First-principles data

an O vacancy in the near-interface region of amorphous Al$_2$O$_3$ on a single WSe$_2$ layer (2.1 Å into the amorphous Al2O3 from interface 1, total charge +1, reaction: H in the O vacancy → the vacancy + H on a nearby anion) was studied in HISS (remark: one path at one site in one model; may include a change elsewhere in the stack; not checked against measurements), where its E$_a$,rev equals 0.06 eV.

Within RPBE//r2SCAN+rVV10, the etch step (*N)2(*NH)Si(OH) + HF(g) + NH3(g) → (*N)2SiF(OH)···*NH2 + NH3(g) (HF adding across the Si-N back bond (to *NH), with NH3 as the proton's relay) on (0001) surface of β-Si$_3$N$_4$ terminated by OH (6.0 nm⁻²) and NH (6.0 nm⁻²) (1.50 nm² surface cell) (remark: r2SCAN+rVV10 missed its lab check on barriers; a higher saddle may lie on the way; a lower path may exist; the saddle covers only a later part of the step; the saddle covers only part of the step; the surface is metastable, as it has a lower form) is found to have a ΔE‡_rev (from an intermediate) of 0.94 eV.

The reaction O-H* + O-Sn(NMe2)3* → (O)2Sn(NMe2)2* + HNMe2 (later ligand exchange; following O-H* + Sn(NMe2)4 → O-Sn(NMe2)3* + HNMe2; the grafted Sn is bonded to one O of the surface) on α-cristobalite SiO2(101) with 4.9 single silanols per nm² (1.63 nm² cell) was studied in RPBE//r2SCAN+rVV10 (remark: r2SCAN+rVV10 missed its lab check on barriers; a higher saddle may lie on the way; the saddle covers only a later part of the step; the saddle covers only part of the step), where its E(TS) − E(adsorbed products) equals 0.26 eV.

Within HSE06-D3(BJ)//r2SCAN+rVV10, the etch step (*Si)2(*SiCl)SnCl + Cl2(g) → (*Si)2SnCl2 + *SiCl2 (Cl2 breaking the Sn-Si dimer bond; Sn in place of the reacting Si atom) on Si(100)(2×1) with two Cl atoms per dimer (one on each Si) (1.18 nm² surface cell) (remark: r2SCAN+rVV10 missed its lab check on barriers; a lower path may exist; a spin crossing wasn't calculated; a state is metallic, and so sensitive to the k-mesh; its electronic state is in doubt; other bonds change too; the product isn't quite the equation's) is found to have an E$_a$,rev of 2.69 eV.

Within HISS, near-interface Si dangling bond (back bonds: 2 Si, 1 O) in HfO$_2$ on Si(001) (0.4 Å into the Si from interface 1, the upper (001) face of Si against HfO2, total charge 0, reaction: Si• + NH3 → Si-NH2 + H) (remark: one path at one site in one model; the bonds that change differ from those named; the released atom ends up bonded, not free; the products have a lower arrangement; not checked against measurements) is found to have an E$_a$,rev of 0.53 eV.

Within RPBE//r2SCAN+rVV10, the etch step (*O)SiF3 + HF(g) + HF(g) → *OH + HF(g) + SiF4(g) (HF breaking the last Si-O back bond, with a second HF as the proton's relay; once the site has reacted with 2 HF; the site also has a dative bond to *NH2) on non-crystalline Si$_2$N$_2$O with functional groups at areal densities of 1.7 nm⁻² (NH$_2$), 3.4 nm⁻² (OH) and 3.4 nm⁻² (NH) (Si with initial-state bonds to F at 1.64, 1.64 and 1.67 Å, to N at 1.75 Å and to O at 1.77 Å, 1.77 Å bond cleaving, in a 1.18 nm² cell) (remark: r2SCAN+rVV10 missed its lab check on barriers; a higher saddle may lie on the way; its edge-sharing tetrahedra may be unusually reactive; one patch of a glass that a learned potential made; one site of one small amorphous model; the by-product is still bonded; the reference surface relaxed to a lower form; the relay never takes the proton; the surface is metastable, as it has a lower form) is found to have an E(TS) − E(adsorbed products) of 1.95 eV.

Within r2SCAN+rVV10, the reaction O-Zr(NEt2)3* + H2O → O-Zr(NEt2)2(OH)* + HNEt2 (co-reactant's ligand exchange; following O-H* + Zr(NEt2)4 → O-Zr(NEt2)3* + HNEt2; the grafted Zr is bonded to two O of the surface) on hydroxylated ZrO$_2$(-111) of the monoclinic phase, with 4.5 bridging OH groups per nm² (1.33 nm² supercell) (remark: this method missed its lab check on barriers; other bonds change too; the barrier may be largely the molecule's release from another site) is found to have an E(TS) − E(adsorbed products) of 0.97 eV.

Within r2SCAN+rVV10, the etch step *Zn + *OH + HF(g) + NH3(g) → *Zn-F + H2O(g) + NH3(g) (HF turning OH into H2O, with NH3 as the proton's relay) on ZnO(0001) (wurtzite), hydroxylated with 5.6 bridging OH/nm² (1.08 nm² surface cell) (remark: not checked against measurements; a higher saddle may lie on the way; a lower path may exist; the polar slab has an unscreened field; the saddle covers only a later part of the step; the saddle covers only part of the step) is found to have an E(TS) − E(adsorbed products) of 0.25 eV.

Within rev-vdW-DF2//r2SCAN+rVV10, the etch step (*Ge)GeCl3 + Cl(g) → *Ge• + GeCl4(g) (Cl• breaking the last Ge-Ge back bond) on Ge(111) capped by a monolayer of H, one on each topmost Ge (1.25 nm² surface cell) (remark: r2SCAN+rVV10 missed its lab check on barriers; a barrierless path may exist; any barrier to the etchant's arrival is left out; its electronic state is in doubt; semilocal DFT tends to lower or remove radicals' barriers; the saddle covers only a later part of the step; the saddle covers only part of the step) is found to have a reverse reaction barrier with the products still adsorbed of 0.14 eV.

Within r2SCAN+rVV10, the etch step *InCl2 + Cl2(g) → *InCl2-Cl + Cl (on 1 As and 1 In), where Cl is shared with In (Cl2 splitting its Cl-Cl bond; once the site has reacted with 2 Cl2) on (110)-oriented In$_{0.5}$Ga$_{0.5}$As with a clean surface (1.46 nm² surface cell) (remark: not checked against measurements; a barrierless path may exist; a lower path may exist; a surface atom is also pulled from its site; the alloy is an ordered stand-in; the reacting atom has left the lattice; the saddle may be that of another motion) is found to have a reverse reaction barrier of 1.50 eV.

The etch step *HfBr2 + HBr(g) → *HfBr2-Br + H (on 1 O), where Br is shared with Hf (HBr splitting its H-Br bond; once the site has reacted with 2 HBr) on bare m-HfO$_2$(001) surface (1.06 nm² surface cell) was studied in r2SCAN+rVV10 (remark: not checked against measurements; other bonds change too; the product isn't quite the equation's; the surface is metastable, as it has a lower form), where its reverse reaction barrier equals 1.11 eV.

Within HSE06, a Ge3≡Ge• dangling bond near the SiO$_2$/Ge(001) interface (1.1 Å into the Ge from interface 2, total charge 0, reaction: Ge-H → bare Ge + H in a nearby bond) (remark: one path at one site in one model; the products have a lower arrangement; not checked against measurements) is found to have an E$_a$,rev of 0.59 eV and an E$_{FS}$ − E$_{IS}$ of 1.39 eV.